* amorphous InGaZnO4, O atom (bonded to 2 Ga and 1 Zn; to 1 In, 1 Ga and 2 Zn without the defect; 3.77 Å from the defect) at interstitial H (charge +1; as a hydroxyl; nearest metals Ga at 2.3 Å, Zn at 2.6 Å, In at 2.8 Å, In at 2.9 Å and In at 3.0 Å): HSE06 on r2SCAN geometries (remark: such values missed their lab check; a learned potential made the glass; includes a lasting rearrangement of the glass) nuclear quadrupole coupling constant C_Q of ¹⁷O -4.02 MHz